HSE run on strontium calcium oxide (Sr5CaO6) in No. 12, (010) face, 16.1 Å film finished: mean nearest-neighbour (NN) spacing = 2.444 angstrom, film thickness (nucleus to nucleus) = 14.23 angstrom, minimum atomic pair distance r_min = 2.280 angstrom
r²SCAN run on intermetallic Sc5Ag4In in No. 123, (110) face, 4.8 Å film finished: mean nearest-neighbour (NN) spacing = 2.790 angstrom, film thickness (nucleus to nucleus) = 3.295 angstrom, minimum atomic pair distance r_min = 2.760 angstrom
r²SCAN run on intermetallic SrNiCu2Ga4 in No. 166, (10-10) face, 3.6 Å film finished: mean nearest-neighbour (NN) spacing = 2.455 angstrom, film thickness (nucleus to nucleus) = 4.777 angstrom, minimum atomic pair distance r_min = 2.295 angstrom
GGA-PBEsol run on MnFe3 in P4/mmm, (110) surface, 5.9 Å film (remark: doubtful) finished: mean nearest-neighbour (NN) spacing = 2.380 angstrom, film thickness (nucleus to nucleus) = 3.946 angstrom, minimum atomic pair distance r_min = 2.351 angstrom
GGA-PBEsol run on intermetallic SrCaRhGa, (11-20)-oriented film, about 11 Å thick (on the ordered crystal's own axes), with In for the outermost Ga finished: mean nearest-neighbour (NN) spacing = 2.698 angstrom, thickness between the outermost atoms = 9.297 angstrom, separation between a replacement atom and the closest atom in the rest of the thin film = 2.594 angstrom
HSE06+D3 run on ordered W0.5Mo0.5S2 in No. 7, 2D slab, 2 layers finished: mean nearest-neighbour (NN) spacing = 2.385 angstrom, thickness between the outermost atoms = 9.428 angstrom, mean layer spacing = 6.322 angstrom
r²SCAN run on La2Pt3PdSn2 in P3m1, (11-20) surface, 4.6 Å film finished: mean nearest-neighbour (NN) spacing = 2.693 angstrom, film thickness (nucleus to nucleus) = 2.542 angstrom, minimum atomic pair distance r_min = 2.645 angstrom
r²SCAN run on Co2Cu5 in C2/m, (100) surface, 8.2 Å film finished: mean nearest-neighbour (NN) spacing = 2.437 angstrom, film thickness (nucleus to nucleus) = 7.527 angstrom, minimum atomic pair distance r_min = 2.359 angstrom
r²SCAN run on scandium cobalt carbide (ScCoC2) in No. 129, (100) face, 8.3 Å film finished: mean nearest-neighbour (NN) spacing = 1.740 angstrom, film thickness (nucleus to nucleus) = 6.745 angstrom, minimum atomic pair distance r_min = 1.334 angstrom
r²SCAN run on intermetallic Ca2Au3Zn6 in No. 189, (10-10) face, 6.6 Å film finished: mean nearest-neighbour (NN) spacing = 2.650 angstrom, film thickness (nucleus to nucleus) = 5.084 angstrom, minimum atomic pair distance r_min = 2.526 angstrom
r²SCAN run on ordered CdS0.25Se0.75 in No. 12, (010) face, 5.9 Å film finished: mean nearest-neighbour (NN) spacing = 2.723 angstrom, film thickness (nucleus to nucleus) = 4.016 angstrom, minimum atomic pair distance r_min = 2.660 angstrom
HSE run on francium iron fluoride (Fr3FeF6) in No. 225, (110) face, 13.5 Å film finished: mean nearest-neighbour (NN) spacing = 2.263 angstrom, film thickness (nucleus to nucleus) = 12.42 angstrom, minimum atomic pair distance r_min = 1.899 angstrom
HSE run on cadmium mercury oxide (Cd2HgO3) in No. 166, (11-20) face, 3.4 Å film finished: mean nearest-neighbour (NN) spacing = 2.053 angstrom, film thickness (nucleus to nucleus) = 2.061 angstrom, minimum atomic pair distance r_min = 1.956 angstrom
r²SCAN run on chromium silicide (CrSi) in No. 129, (110) face, 10.6 Å film finished: mean nearest-neighbour (NN) spacing = 2.397 angstrom, film thickness (nucleus to nucleus) = 8.744 angstrom, minimum atomic pair distance r_min = 2.351 angstrom
GGA-PBEsol run on strontium ruthenium oxide (SrRu2O6) in No. 193, (10-11) face, 4.1 Å film finished: mean nearest-neighbour (NN) spacing = 1.863 angstrom, film thickness (nucleus to nucleus) = 3.707 angstrom, minimum atomic pair distance r_min = 1.735 angstrom
r²SCAN run on calcium lanthanum phosphide (CaLa2P) in No. 166, (11-20) face, 8.0 Å film finished: mean nearest-neighbour (NN) spacing = 3.058 angstrom, film thickness (nucleus to nucleus) = 6.182 angstrom, minimum atomic pair distance r_min = 2.741 angstrom
GGA-PBEsol run on intermetallic Co2Ag3Cu in No. 156, (11-20) face, 5.4 Å film finished: mean nearest-neighbour (NN) spacing = 2.437 angstrom, film thickness (nucleus to nucleus) = 4.345 angstrom, minimum atomic pair distance r_min = 2.170 angstrom
r²SCAN run on intermetallic TiGa2 in No. 141, (001) face, 6.0 Å film finished: mean nearest-neighbour (NN) spacing = 2.708 angstrom, film thickness (nucleus to nucleus) = 4.353 angstrom, minimum atomic pair distance r_min = 2.669 angstrom
GGA-PBEsol run on intermetallic La3In2, (010)-oriented film, about 7 Å thick, with Al for the outermost In finished: mean nearest-neighbour (NN) spacing = 2.967 angstrom, thickness between the outermost atoms = 6.120 angstrom, separation between a replacement atom and the closest atom in the rest of the thin film = 2.720 angstrom
r²SCAN run on 4H-Ag, (10-11) face, 4.2 Å film finished: mean nearest-neighbour (NN) spacing = 2.831 angstrom, film thickness (nucleus to nucleus) = 2.570 angstrom, minimum atomic pair distance r_min = 2.822 angstrom
GGA-PBEsol run on scandium silver fluoride (ScAgF4) in No. 14, (010) face, 10.3 Å film finished: mean nearest-neighbour (NN) spacing = 2.017 angstrom, film thickness (nucleus to nucleus) = 9.669 angstrom, minimum atomic pair distance r_min = 1.902 angstrom
GGA-PBEsol run on calcium indium iridium germanide (CaIn2Ir4Ge4), (001)-oriented film, about 13 Å thick (on the ordered crystal's own axes), with Si for the outermost Ge finished: mean nearest-neighbour (NN) spacing = 2.484 angstrom, thickness between the outermost atoms = 11.98 angstrom, separation between a replacement atom and the closest atom in the rest of the thin film = 2.368 angstrom
GGA-PBEsol run on UAsS in No. 129, (001) face, 7.9 Å film finished: mean nearest-neighbour (NN) spacing = 2.751 angstrom, film thickness (nucleus to nucleus) = 5.972 angstrom, minimum atomic pair distance r_min = 2.687 angstrom
r²SCAN run on intermetallic Hf2Ni2Sn in No. 136, (100) face, 14.0 Å film finished: mean nearest-neighbour (NN) spacing = 2.582 angstrom, film thickness (nucleus to nucleus) = 12.72 angstrom, minimum atomic pair distance r_min = 2.468 angstrom
HSE run on β-TaNO in No. 14, (110) face, 10.5 Å film finished: mean nearest-neighbour (NN) spacing = 1.982 angstrom, film thickness (nucleus to nucleus) = 9.166 angstrom, minimum atomic pair distance r_min = 1.880 angstrom
r²SCAN run on Y4CSn2 in I4/mmm, (100) surface, 11.8 Å film finished: mean nearest-neighbour (NN) spacing = 2.656 angstrom, film thickness (nucleus to nucleus) = 9.886 angstrom, minimum atomic pair distance r_min = 2.362 angstrom
GGA-PBEsol run on uranium nickel arsenide (UNi2As2) in No. 129, (100) face, 4.1 Å film finished: mean nearest-neighbour (NN) spacing = 2.426 angstrom, film thickness (nucleus to nucleus) = 2.839 angstrom, minimum atomic pair distance r_min = 2.363 angstrom
HSE run on SrS3 in Aea2, (100) surface, 10.1 Å film finished: mean nearest-neighbour (NN) spacing = 2.295 angstrom, film thickness (nucleus to nucleus) = 8.829 angstrom, minimum atomic pair distance r_min = 2.066 angstrom
HSE run on intermetallic Cs2Rb2HgBi2 in No. 166, (11-20) face, 6.4 Å film finished: mean nearest-neighbour (NN) spacing = 3.289 angstrom, film thickness (nucleus to nucleus) = 3.610 angstrom, minimum atomic pair distance r_min = 2.765 angstrom
GGA-PBEsol run on RuB, (11-20) film, about 7 Å thick, with Os for the outermost Ru finished: mean nearest-neighbour (NN) spacing = 2.104 angstrom, thickness between the outermost atoms = 5.547 angstrom, separation between a replacement atom and the closest atom in the rest of the thin film = 2.043 angstrom
r²SCAN run on yttrium indium sulfide (Y3InS) in No. 63, (100) face, 3.9 Å film finished: mean nearest-neighbour (NN) spacing = 2.753 angstrom, film thickness (nucleus to nucleus) = 2.718 angstrom, minimum atomic pair distance r_min = 2.613 angstrom
r²SCAN run on Ag2TlAsS4 in No. 23, (010) face, 16.9 Å film finished: mean nearest-neighbour (NN) spacing = 2.397 angstrom, film thickness (nucleus to nucleus) = 16.30 angstrom, minimum atomic pair distance r_min = 2.148 angstrom